Calculated properties

| Crystal | Symmetry | Case | Theory | Remark | Surface energy [J/m2] | experiment |
|---|---|---|---|---|---|---|
| MnCoSb4 | P2/m | (110) facet, film thickness 5.7 Å | PBEsol | - | 0.7 | - |
| HfPtGe2 | Pmn21 | (010) surface, 11.5 Å film | optB86b-vdW | doubtful: it includes the strain energy of another functional's geometry | 1.5 | - |
| CoCu | P2/m | (001) facet, film thickness 22.3 Å | MEAM (force field) | - | 1.4 | - |
| SnGeN2 | Ima2 | (010) facet, film thickness 3.8 Å | PBEsol | - | 1.2 | - |
| Mn2Sb | P4/nmm | (100) facet, film thickness 7.7 Å | PBE | not the ground state; doubtful: it includes the strain energy of another functional's geometry | 1.1 | - |
| AuAg2 | P-3m1 | (0001) facet, film thickness 14.5 Å | PET-OMat-S (machine-learned potential) | - | 0.8 | - |
| Pd | Fm-3m | (110) facet, film thickness 12.3 Å | LDA | doubtful: it includes the strain energy of another functional's geometry | 2.2 | Pd (fcc, Fm-3m): mean surface energy 2.1 J/m² |
| FeNiB2 | Pmn21 | (010) facet, film thickness 5.2 Å | r²SCAN | doubtful | 2.6 | - |
| half-Heusler ScAuSn | F-43m | (110) surface, 4.6 Å film | MACE-MPA-0+D3(BJ) (machine-learned potential) | - | 1.4 | - |
| SrCaPCl | P4/mmm | (110) facet, film thickness 6.1 Å | PBEsol+D3(BJ) | doubtful: it includes the strain energy of another functional's geometry | 0.6 | - |
| Ni2GeSi | Pmm2 | (110) surface, 9.1 Å film | MACE-MPA-0 (machine-learned potential) | - | 0.8 | - |
| SnGeO4 | Cmmm | (010) facet, film thickness 13.1 Å | WC | doubtful: it includes the strain energy of another functional's geometry | 1.1 | - |
| NiAl5 | C2/m | (100) surface, 20.0 Å film | PBEsol | - | 0.9 | - |
| In4GaAs2Sb3 | Cm | (010) facet, film thickness 6.7 Å | r²SCAN | - | 0.5 | - |
| Co3Fe | Pm-3m | (111) facet, film thickness 8.0 Å | EAM (force field) | - | 1.8 | - |
| HfZr2N3 | I4/mmm | (110) facet, film thickness 6.8 Å | PBE | doubtful: it includes the strain energy of another functional's geometry | 1.4 | - |
| TaNb | Pm-3m | (110) facet, film thickness 13.9 Å | PBEsol | - | 2.4 | - |
| WC-type NbN | - | (11-20) facet, film thickness 11.7 Å | LDA | - | 3.4 | - |
| alpha-Bi | - | (11-20) facet, film thickness 4.5 Å | MACE-MPA-0 (machine-learned potential) | - | 0.2 | Bi (phase not stated): mean surface energy 0.55 J/m² (523 K) |
| HfZrTiN3 | P3m1 | (11-20) facet, film thickness 9.4 Å | optB88-vdW | doubtful: it includes the strain energy of another functional's geometry | 2.9 | - |
| cubic YSn3 | - | (111) facet, film thickness 5.4 Å | r²SCAN | - | 0.6 | - |
| InAlSbBi | R3m | (11-20) facet, film thickness 6.9 Å | PBE | - | 0.4 | - |
| hexagonal LaCl3 | - | (0001) facet, film thickness 6.6 Å | SevenNet-0 (machine-learned potential) | - | 0.4 | - |
| GaAlP2 | P-4m2 | (100) facet, film thickness 5.8 Å | LDA | - | 1.1 | - |